Computed values

## 4H-SiC (P63mc), Be on C's site, on the 2a site with 4 Si neighbours at a mean 1.89 Å
r²SCAN with HSE06 band edges results
remark: such peaks were too low in GaN
luminescence band maximum for radiative capture of a hole by the defect with charge -1: 1.44 eV